Calculated properties

orthorhombic CsPbBr<sub>3</sub> (space group Pnma, no. 62) (uniaxial [010] strain of +1.6%) was studied in r2SCAN, where its energy relative to the unstrained cell equals 0.576 meV/atom and its uniaxial stress, positive in tension equals 0.301 GPa.
Ag<sub>3</sub>PS<sub>4</sub> (space group P-43m, no. 215) (biaxially strained by +1.5% in the (111) plane) was studied in PET-MAD-S 1.6 (machine-learned potential), where its energy relative to the unstrained cell equals 2.190 meV/atom and its mean in-plane stress, positive in tension equals 1.083 GPa.
ordered PbS<sub>0.2</sub>Se<sub>0.6</sub>Te<sub>0.2</sub> (space group I4mm, no. 107) (uniaxial [001] strain of -1.5%) was studied in WC, where its energy relative to the unstrained cell equals 2.689 meV/atom and its uniaxial stress, positive in tension equals -2.067 GPa.
pyrite-type SiN<sub>2</sub> (uniaxial [111] strain of -2%) was studied in PBEsol, where its energy relative to the unstrained cell equals 7.729 meV/atom and its uniaxial stress, positive in tension equals -17.07 GPa.
Within PBEsol, HP-Bi<sub>2</sub>O<sub>3</sub> (biaxially strained by -0.8% in the (10-10) plane) is found to have an energy relative to the unstrained cell of 0.669 meV/atom and a mean in-plane stress, positive in tension of -0.894 GPa.
Within LDA, KRbMg<sub>3</sub>GeP<sub>4</sub> (space group P2, no. 3) (uniaxial [001] strain of -1.2%) is found to have an energy relative to the unstrained cell of 0.375 meV/atom and a uniaxial stress, positive in tension of -0.424 GPa.
Within r2SCAN, Sr<sub>2</sub>AlNbO<sub>6</sub> (space group Fm-3m, no. 225) (biaxially strained by +1% in the (111) plane) is found to have an energy relative to the unstrained cell of 2.702 meV/atom and a mean in-plane stress, positive in tension of 3.901 GPa.
Within WC, delafossite AgGaO<sub>2</sub> (space group R-3m, no. 166) (sheared by +6.75% between the [1-100] and [11-20] axes) is found to have an energy relative to the unstrained cell of 13.19 meV/atom and a shear stress of 5.158 GPa.